* Sc16RhAl47 (I4/mmm), (100) surface: r²SCAN γ_surf 1.6 J/m^2